Simulation summary

With r²SCAN, we obtain for hexagonal La₂O₂S (metal: Al) a reduction potential vs. Al of 0.05 V and a gravimetric aluminum storage capacity in the initial reduction step of 392 mAh/g.